DFT results

Task: estimate the harmonic transition-state theory on optB88-vdW//rev-vdW-DF2 result for the reaction CH3CCCHCCHCH* → CHCHCCHC* + CH3C* on Co/Si-terminated CoSi2(110) (remark: the same calculation in rev-vdW-DF2 missed its lab check on barriers).
Answer: log10(k1/s⁻¹), forward step, T = 200 °C 0.6, log10(k1/s⁻¹), forward step, T = 300 °C 2.6, log10(k1/s⁻¹), forward step, T = 400 °C 4.0 and log10 of the reverse rate constant in s⁻¹ at 300 °C, per site at unit coverages 3.5

Q: What does harmonic transition-state theory on rev-vdW-DF2 give for the reaction MoH2(EtCp)2* → MoH2(cyclo[C(CHCH3)CHCHCHCH])(EtCp)* + H* on Mo(110) precovered with 1.7 (EtCp) per nm² (1.75 nm² cell) (remark: this method missed its lab check on clean surfaces' barriers; an adsorbate's ring lies on the surface, and has nearly left its metal; may be too fast, as any rise to the separated fragments isn't counted)?
A: The log10(k1/s⁻¹), forward step, T = 200 °C is 6.0, the log10(k1/s⁻¹), forward step, T = 300 °C is 7.2 and the log10(k1/s⁻¹), forward step, T = 400 °C is 8.1.

Q: What does harmonic transition-state theory on RPBE//rev-vdW-DF2 give for surface decomposition of CH2CH(CH2)N* to CH2CHCH2* + N* on the Al termination of NiAl(100)?
A: The log10(k1/s⁻¹), forward step, T = 200 °C is 2.0, the log10(k1/s⁻¹), forward step, T = 300 °C is 4.1, the log10(k1/s⁻¹), forward step, T = 400 °C is 5.5 and the log10 of the reverse rate constant in s⁻¹ at 300 °C, per site at unit coverages is 0.3.

Task: estimate the harmonic transition-state theory on rev-vdW-DF2 result for the reaction Ru(cymene)(chd)* → Ru(cyclo[CH2CHCHCHCHCH])(cymene)* + H* on Ru(10-15) (chd: 1,3-cyclohexadiene, cymene: p-cymene) (remark: this method missed its lab check on barriers; an adsorbate's ring lies on the surface, and has nearly left its metal).
Answer: log10(k1/s⁻¹), forward step, T = 200 °C 13.0, log10(k1/s⁻¹), forward step, T = 300 °C 13.0, log10(k1/s⁻¹), forward step, T = 400 °C 13.0 and log10 of the reverse rate constant in s⁻¹ at 300 °C, per site at unit coverages 7.1

Q: What does harmonic transition-state theory on RPBE//rev-vdW-DF2 give for CH2CH* + O* -> CH2C* + OH* on Ir (100)?
A: The common logarithm of the rate constant of the forward reaction in s⁻¹ per site, at 200 °C and unit coverages is 5.4, the common logarithm of the rate constant of the forward reaction in s⁻¹ per site, at 300 °C and unit coverages is 6.8, the common logarithm of the rate constant of the forward reaction in s⁻¹ per site, at 400 °C and unit coverages is 7.7 and the log10 of the reverse rate constant in s⁻¹ at 300 °C, per site at unit coverages is 4.4.

Q: What does harmonic transition-state theory on RPBE//rev-vdW-DF2 give for scission of surface-bound CHCHCCHCHCHCC into surface-bound CHCCHCHCHCC and CH on Rh(100)?
A: The log10(k1/s⁻¹), forward step, T = 200 °C is 1.3, the log10(k1/s⁻¹), forward step, T = 300 °C is 3.5, the log10(k1/s⁻¹), forward step, T = 400 °C is 5.0 and the log10 of the reverse rate constant in s⁻¹ at 300 °C, per site at unit coverages is -2.0.

Task: estimate the harmonic transition-state theory on r2SCAN+rVV10//rev-vdW-DF2 result for the SiH2Cl2* → SiH2Cl* + Cl* step on Ni-terminated δ-Ni2Si(100), indexed with b < a < c, at an Si precoverage of 13.4 nm⁻² (1.05 nm² cell) (remark: the same calculation in rev-vdW-DF2 missed its lab check on clean surfaces' barriers; the surface itself rearranges).
Answer: log10(k1/s⁻¹), forward step, T = 200 °C 8.6, log10(k1/s⁻¹), forward step, T = 300 °C 9.2, log10(k1/s⁻¹), forward step, T = 400 °C 9.6, log10 of the reverse rate constant in s⁻¹ at 300 °C, per site at unit coverages -6.6 and log10 of the reactive uptake coefficient per gas-surface collision at T = 300 °C -3.1

Task: estimate the harmonic transition-state theory on rev-vdW-DF2 result for SiH3Cl(ads) → SiH2Cl(ads) + H(ads) on C54 TiSi2(111) (Si termination, CH3 precoverage 10.3 nm⁻²) (1.36 nm² cell) (remark: this method missed its lab check on clean surfaces' barriers; the surface itself rearranges; the layer rearranges into a lower form than its reference; the layer has a lower arrangement that the search missed; counts from the reactant's rearranged layer; the top may be too high, as its layer is in a higher form than the reactant's; may include a further rebuilding of the surface; the barrier may be too low, as DFT didn't follow the whole path).
Answer: log10(k1/s⁻¹), forward step, T = 200 °C -9.5, log10(k1/s⁻¹), forward step, T = 300 °C -6.0 and log10(k1/s⁻¹), forward step, T = 400 °C -3.6

Q: What does harmonic transition-state theory on optB88-vdW//rev-vdW-DF2 give for MoBr2_ads + H_ads → MoBr_ads + HBr_ads on the Si termination of hexagonal MoSi2(10-11) (remark: the same calculation in rev-vdW-DF2 missed its lab check on barriers)?
A: The common logarithm of the rate constant of the forward reaction in s⁻¹ per site, at 200 °C and unit coverages is -0.1, the common logarithm of the rate constant of the forward reaction in s⁻¹ per site, at 300 °C and unit coverages is 2.3, the common logarithm of the rate constant of the forward reaction in s⁻¹ per site, at 400 °C and unit coverages is 3.9 and the log10 of the reverse rate constant in s⁻¹ at 300 °C, per site at unit coverages is 11.9.

Task: estimate the harmonic transition-state theory on RPBE//rev-vdW-DF2 result for the reaction Ru(acac)3* → Ru(CH3C(O)CC(CH3)O)(acac)2* + H* on Al-terminated RuAl(100) precovered with 1.9 CH3CH(CH2)CH3 per nm² (1.61 nm² cell, acac: acetylacetonate) (remark: may be too fast, as any rise to the separated fragments isn't counted).
Answer: log10(k1/s⁻¹), forward step, T = 200 °C -10.8, log10(k1/s⁻¹), forward step, T = 300 °C -6.6 and log10(k1/s⁻¹), forward step, T = 400 °C -3.6

Task: estimate the harmonic transition-state theory on r2SCAN+rVV10//rev-vdW-DF2 result for the surface reaction AlCl2* + CuCl* → AlCl3* + Cu* on an Al/Cu-terminated θ-CuAl2(101) slab (remark: the same calculation in rev-vdW-DF2 missed its lab check on barriers; only an estimate, as no saddle converged).
Answer: common logarithm of the rate constant of the forward reaction in s⁻¹ per site, at 200 °C and unit coverages 7.8, common logarithm of the rate constant of the forward reaction in s⁻¹ per site, at 300 °C and unit coverages 8.7, common logarithm of the rate constant of the forward reaction in s⁻¹ per site, at 400 °C and unit coverages 9.2 and log10 of the reverse rate constant in s⁻¹ at 300 °C, per site at unit coverages 7.1

Q: What does harmonic transition-state theory on optB88-vdW//rev-vdW-DF2 give for AlH3* + CuCl* → AlH3Cl* + Cu* on Al/Cu-terminated η2-CuAl(001) (b < c < a setting) (remark: the same calculation in rev-vdW-DF2 missed its lab check on barriers; a lower path, on which other bonds change too, may exist)?
A: The common logarithm of the rate constant of the forward reaction in s⁻¹ per site, at 200 °C and unit coverages is 3.6, the common logarithm of the rate constant of the forward reaction in s⁻¹ per site, at 300 °C and unit coverages is 5.1, the common logarithm of the rate constant of the forward reaction in s⁻¹ per site, at 400 °C and unit coverages is 6.2 and the log10 of the reverse rate constant in s⁻¹ at 300 °C, per site at unit coverages is 5.9.